Calculated properties

| Crystal | System | Method | Remark | Solute binding energy at the most stable site relative to a substitutional site in bulk Ta, negative if bound [eV] |
|---|---|---|---|---|
| Cu at the Σ5 (310)[001] symmetric tilt grain boundary in bcc Ta | one solute atom per 1.04 nm² | RPBE | the same calculation in r2SCAN missed its lab check | -0.73 |